Simulation summary

compound  space group  system  functional  remark  result  lab value
H3O⁺-assisted hydrolysis of SiH3–GeH3 (a cluster mimicking SiGe) at the Si–Ge bond in water  -  with 3 extra water molecules treated explicitly, 1 mol L⁻¹ etchant, direct pathway involving no adduct  ωB97M-V/SMD//B3LYP-D4  this method missed its lab check; the change with temperature is unreliable; probably too high, as the hydronium must stay beside the bond; ωB97M-V's barriers for Ge and SiGe are far above those from measured etch rates  effective activation Gibbs energy at 80 °C (maximum rise above the lowest preceding minimum, reactants included) 168.8 kJ/mol; log₁₀(k_TST/s⁻¹) per bond (80 °C, [etchant] = 1 M) -12.1; effective activation Gibbs energy at 160 °C (maximum rise above the lowest preceding minimum, reactants included) 183.3 kJ/mol; log₁₀(k_TST/s⁻¹) per bond (160 °C, [etchant] = 1 M) -9.2  -
cubic SrTiO3 (Pm-3m) with La at 12.5% of the Sr positions and a dopant density of 2.1 × 10²¹ /cm³  -  neutral dopants in a periodic supercell, undoped r2SCAN lattice parameters  r²SCAN  the same calculation in HSE06 missed its lab check; forms that distort the whole host were lower  SOC-induced change in the optical effective mass (undoped host, rigid-band approximation, same electron concentration) 0.0 %  -
bare monoclinic ZrO2(-111)  -  F atom (bonded to S; one of 5 alike) of intact adsorbed SF6, coverage 0.75 per nm²  r²SCAN ΔSCF on r²SCAN+rVV10 geometries  not checked against measurements; less sure, as electrons probably drifted into a level that the hole pulls down  F 1s XPS chemical shift referenced to the F atom bonded to S in the free SF6 molecule -0.42 eV; final-state component ΔE_final of the F 1s shift from F bonded to S in SF6 gas -1.14 eV  -
Al(N(CH3)2)3 adsorbed on Al/Ni-terminated NiAl(110) precovered with 3.0 (EtCp) per nm²  -  surface cell area 1.64 nm²  optB88-vdW//rev-vdW-DF2  the same calculation in rev-vdW-DF2 missed its lab check on clean surfaces; it may split as it lands  E_ads (negative if bound) -1.25 eV  -
amorphous In-Ga-Zn oxide (In:Ga:Zn = 10:1:1)  -  O atom (bonded to 4 In; 2.72 Å from the defect) at interstitial H (charge -1; as a hydroxyl; nearest metals Zn at 2.5 Å, In at 2.6 Å, In at 2.8 Å, In at 2.9 Å and In at 3.3 Å)  r²SCAN  such values missed their lab check; a learned potential made the glass; it may ionize in a larger cell; metals trap two of the electrons, and in HSE06 such forms are almost never as stable as charge +1; the sign means little, as η is near 1  ¹⁷O quadrupole coupling C_Q (eQV_zz/h) -3.22 MHz; electric field gradient asymmetry parameter 0.91  -
H interstitial in an amorphous In-Si mixed oxide (In:Si = 5:1 by moles of metal)  -  155-atom model no. 4, EF = E_CBM, chemical potential from ½H2  HISS  a learned potential made the glass; not checked against measurements  formation energy E^f[X^q] of the lowest-energy site, q = +1 -0.91 eV; energy of formation at the most favourable site (charge -1, only the hydride included at -1) 0.38 eV  -
the reaction MoCp(CO)2(NO)* + O* → Mo(CO)2(NO)* + cyclo[CH(O)CHCHCHCH]* on Mo(110) precovered with 11.4 O per nm²  -  1.75 nm² cell  optB88-vdW//rev-vdW-DF2  the same calculation in rev-vdW-DF2 missed its lab check on clean surfaces' barriers; the layer rearranges into a higher form than its reference, and a lower one may exist; the layer rearranges into a lower form than its reference; the layer has a lower arrangement that the search missed; the path's real top is probably higher; only an estimate, as no saddle converged  E_act vs. separately adsorbed reactants 3.96 eV  -
amorphous In-Ga-Zn oxide (In:Ga:Zn = 5:1:3)  -  O atom (bonded to 1 In, 1 Ga and 2 Zn; 2.53 Å from the defect) at an O vacancy with one H 2.4 Å away (charge -1; as H on metal; the missing O was bonded to 2 In, 1 Ga and 1 Zn; the metals nearest to the vacant site are In at 1.5 Å, In at 1.8 Å, Zn at 2.6 Å, Ga at 2.9 Å and Zn at 3.7 Å)  HSE06 on r²SCAN geometries  such values missed their lab check; a learned potential made the glass; it may ionize in a larger cell; metals trap two of the electrons, and in HSE06 such forms are almost never as stable as charge +1  ¹⁷O quadrupole coupling C_Q (eQV_zz/h) 3.88 MHz  -
HZO  Pc  Si–Ta complex (Si_Hf–Ta_Hf), polar orthorhombic phase, Hf and Zr in alternate (001) planes, charge 0, spin 1/2, about C1 symmetry, nucleus: O with 1 Ta at 2.10 Å, 2 Zr at 2.15 to 2.20 Å and 1 Hf at 2.26 Å, 2.1 Å from the atom with the most spin  HSE  this charge is never the stable one  isotropic hyperfine interaction with the oxygen-17 nucleus 1.27 MHz; axial component of the ¹⁷O hyperfine tensor, (A∥ − A_iso)/2 -3.84 MHz; N↑ − N↓ in the atom's Voronoi cell 0.043 electrons; spin-up minus spin-down p occupation in the atom's PAW sphere 0.007 electrons  -
hydroxylated (101) face of α-cristobalite SiO2 with 4.9 OH nm⁻² present as single silanols  -  band of the Si-O stretch of OH bonded to Hf and Si (one mode per cell) at the reacting site after the step Hf-O-H* + GaMe3 → Hf-O-GaMe2* + CH4 (earlier: HfCl4 binds at O-H and loses Cl as HCl, then H2O replaces the grafted group's Cl with OH, releasing HCl (three times)), cell area 1.6 nm²  GGA-PBEsol  not checked against measurements; the product may have lower forms  infrared intensity per cell for polarization perpendicular to the surface 28 km/mol  -
hydroxylated α-Al2O3(0001) with a bridging OH density of 15.3 nm⁻²  -  band of the torsion of OH bonded to Mo (mixed with the bend of OH bonded to two Al; antisymmetric Al-O stretch of OH bonded to two Al; one mode per cell) at the reacting site after the step O-MoF5* + H2O → O-MoF4(OH)* + HF (earlier: MoF6 binds at O-H and loses F as HF), cell area 1.4 nm²  GGA-PBEsol  not checked against measurements; the product may have lower forms; less sure, as it couples to atoms that were held  infrared intensity per cell for polarization perpendicular to the surface 0.9 km/mol  -
cobalt  Fm-3m  (2 2 1) slab, unreconstructed (111) vicinal  GGA-PBEsol  not checked against measurements  electron work function 4.73 eV  Co (fcc, Fm-3m): work function = 5 eV
the reaction Ir(CH2CHCH2)3* → Ir(CH2CHCH2)2(CH2CCH2)* + H* on Ir(111) precovered with 5.0 O per nm²  -  1.61 nm² cell  RPBE//rev-vdW-DF2  -  ETS(covered) − ETS(clean), both relative to the gas phase 0.22 eV  -
polar orthorhombic (Pca21) HfO2 with In on 6.25% of the cation sites and compensating vacancies on 1.56% of the O sites  -  clamped to the polar phase's (001) plane at -2% biaxial strain, in its own lowest orientation, one quasi-random Hf30In2O63 cell  r²SCAN+rVV10  -  effective coordination number (ECN) of In 6.1; mean bond length of indium atoms 2.175 Å; effective coordination number (ECN) of Hf 6.7; mean bond length of hafnium atoms 2.127 Å; effective coordination number (ECN) of O 3.4; mean bond length of oxygen atoms 2.128 Å  -
(0001) face of beta-Si3N4 bearing 6.0 NH2 and 6.0 NH species per square nanometre  -  surface N atom (bonded to H and Si, and to N of the adsorbate; level with the adsorbate-free surface's top heavy atom) beside reacted atomic N (turned into NH (with H from the slab, on N)), θ = 0.67 nm⁻²  r²SCAN ΔSCF on r²SCAN+rVV10 geometries  its lab check passed, but had no case like this; other products may be lower  N 1s BE (vs. E_vac of the adsorbate-free surface, one-point calibration to experiment) 403.29 eV; ΔBE(N 1s) vs. the substrate peak 2.88 eV; initial-state contribution to the substrate-referenced nitrogen 1s binding-energy shift 2.27 eV; final-state component of the N 1s CLS (referenced to the substrate line) 0.61 eV  -
amorphous gallium zinc oxide with an atomic Ga:Zn ratio of 1:5  -  O atom (neighbours Ga at 1.81 Å (which has 4 O), Zn at 1.87 Å (4 O), Zn at 1.91 Å (4 O); 3.98 Å from the defect) at an O vacancy holding one H (charge +1; as H on metal; the missing O was bonded to 4 Zn; nearest metals Zn at 1.6 Å, Zn at 2.0 Å, Zn at 2.1 Å, Zn at 2.9 Å and Zn at 3.5 Å)  HSE06 on r²SCAN geometries  such values missed their lab check; a learned potential made the glass  ¹⁷O quadrupole coupling C_Q (eQV_zz/h) 4.08 MHz; electric field gradient asymmetry parameter 0.25  -
tetragonal polymorph of ZrO2 (P42/nmc) with 3.12% of its cation sites taken by Ge and 3.12% by Sn  -  cell and ions relaxed to zero stress, single Zr30GeSnO64 SQS cell  r²SCAN  the same calculation in r2SCAN+rVV10 missed its lab check  relative energy (polar Pca2_1 phase = 0) 1.6 meV per formula unit  -
monoclinic gallia  -  Zn–H complex (Zn_Ga–H_i), 4-coordinate Ga site, mean Ga–O bond length 1.84 Å, spin-only moments 1 μB (charge +1) and 0 μB (charge 0)  r²SCAN  from an extrapolated curve; such barriers missed their lab check, and real ones can be far lower  Marcus-theory energy barrier to electron capture, initial charge +1 1.53 eV  -
w-aluminum nitride  -  B–Ga complex (B_Al–Ga_Al), in the q = 0 charge state  r²SCAN  -  Al Bader charge (one atom, 3.7 Å from the defect center) 2.41 e; Al Bader charge (one atom, 3.9 Å from the defect center) 2.42 e; average net Bader charge of 2 aluminum atoms at a distance of 4.3 Å from the defect centre 2.41 e; Al Bader charge (one atom, 5.6 Å from the defect center) 2.41 e  -
clean RuAl(110) surface  -  ordered monolayer of the phosphonic acid C6H6F9O3P (R-PO(OH)2 → RPO3H* + ½ H2, R = 1H,1H,2H,2H-perfluorohexyl), Γ = 2.28 molecules nm⁻², 2/cell  rev-vdW-DF2  this kind of calculation missed its lab check; r2SCAN+rVV10's magnetism here may be an artefact  adlayer thickness from the outermost atom of the uncoated surface to that of the adsorbates, disregarding hydrogen 7.7 Å  -
amorphous In-Zn oxide (In:Zn = 2:1)  -  O atom (neighbours Zn at 1.95 Å (which has 4 O), In at 2.10 Å (5 O), In at 2.16 Å (6 O), In at 2.28 Å (6 O)), defect-free, quenched sample 3, 1 eV broadening, energy scale calibrated to ZnO's measured peak  r²SCAN with a full core hole  not checked against measurements; a learned potential made the glass  X-ray absorption cross-section σ at O K-edge peak 1 of 3 0.83 Mb; O K-edge absorption cross section at the 2nd of 3 peaks 0.99 Mb; absolute height of the 3rd of 3 oxygen K-edge absorption peaks 0.35 Mb  -
F-terminated monoclinic HfO2(001) (7.6 bridging F/nm²)  -  surface O atom (bonded to 2 Hf, and to Zr of the adsorbate; 0.2 Å below the adsorbate-free surface's top heavy atom) beside intact adsorbed ZrCl4, θ = 0.95 nm⁻²  r²SCAN on r²SCAN+rVV10 geometries  one of several forms of this termination; the surface is metastable, as it has a lower form  Bader effective charge of oxygen in the ground state -1.27 e; net Bader charge of the core-ionized oxygen atom, core-hole charge included -0.78 e  -
zinc-blende gallium(III) arsenide  F-43m  Si–vacancy complex (Si_Ga–V_Ga), charge -1, spin 1/2, about C1 symmetry, nucleus: As with 4 Ga at 2.45 to 2.48 Å, 4.08 Å from the atom with the most spin  r²SCAN on HSE06 geometries  the isotropic part lacks core polarization; in a test radical the isotropic part was over 25% off the all-electron value  ⁷⁵As isotropic hyperfine coupling constant a_iso 22.8 MHz; axial hyperfine interaction parameter b for ⁷⁵As (where A∥ = a + 2b) 16.9 MHz  -
amorphous indium zinc oxide with an atomic In:Zn ratio of 1:2  -  O atom (bonded to 2 In and 2 Zn; 3.01 Å from the defect) at an O vacancy (charge 0; the missing O was bonded to 1 In and 3 Zn; nearest metals Zn at 1.7 Å, Zn at 1.8 Å, In at 2.2 Å, Zn at 2.7 Å and In at 3.0 Å)  HSE06 on r²SCAN geometries  such values missed their lab check; a learned potential made the glass; it may ionize in a larger cell; includes a lasting rearrangement of the glass  ¹⁷O quadrupole coupling C_Q (eQV_zz/h) 1.61 MHz  -